KCoO2 (R-3m) was studied in PET-MAD-S 1.6+D3(BJ) (machine-learned potential), where its lowest ω_opt(Γ) (< 0 if imaginary) equals 141.9 1/cm.

Within HSE06, orthorhombic AlCuPt2 (Pmmm, No. 47) is found to have a lowest ω_opt(Γ) (< 0 if imaginary) of 89.40 1/cm.

Hf2Pt2S3Se5 (P3m1) was studied in PET-MAD-S 1.6+D3(BJ) (machine-learned potential), where its lowest ω_opt(Γ) (< 0 if imaginary) equals 17.65 1/cm.

tetragonal AuPSr (I-4m2, No. 119) was studied in HISS, where its lowest ω_opt(Γ) (< 0 if imaginary) equals 57.42 1/cm.

Within PET-MAD-S 1.6+D3(BJ) (machine-learned potential), trigonal AgLuMo2O8 (P-3m1, No. 164) is found to have a lowest ω_opt(Γ) (< 0 if imaginary) of -41.63 1/cm.

Within PET-OMat-S (machine-learned potential), tetragonal Al5Ni3RhRu (P4mm, No. 99) is found to have a lowest ω_opt(Γ) (< 0 if imaginary) of 87.78 1/cm.

Within MACE-MPA-0 (machine-learned potential), triclinic BaGa4O8Sr (P1, No. 1) is found to have a lowest ω_opt(Γ) (< 0 if imaginary) of 45.14 1/cm.

Within PBEsol, orthorhombic Au3Ga2Ni3 (Pmmm, No. 47) is found to have a lowest ω_opt(Γ) (< 0 if imaginary) of 52.81 1/cm.

Within PBEsol, tetragonal Co8NbW3 (P-4m2, No. 115) is found to have a lowest ω_opt(Γ) (< 0 if imaginary) of -67.90 1/cm.

cubic B12Ta (Fm-3m, No. 225) was studied in PBEsol, where its lowest ω_opt(Γ) (< 0 if imaginary) equals 63.55 1/cm.

Mn3FeHg2Al2 (Fmmm) was studied in MACE-MPA-0 (machine-learned potential), where its lowest ω_opt(Γ) (< 0 if imaginary) equals 67.84 1/cm.

monoclinic C8H6Se2 (P21/c, No. 14) (under 3 GPa) was studied in PET-OMat-S+D3(BJ) (machine-learned potential), where its lowest ω_opt(Γ) (< 0 if imaginary) equals 43.68 1/cm.